DFT results

Calculations on In2TaVO8 (space group Amm2) with AM05 (remark: doubtful: it includes the strain energy of another functional's geometry) yield an energy of mixing from InVO4 and InTaO4 in the Cmcm structure of 7.760 meV/atom.